BaPbSSe (11-20) surface (R3m, rhombohedral), 4.5 Å film / WC / conduction band minimum below the vacuum level 1.62 eV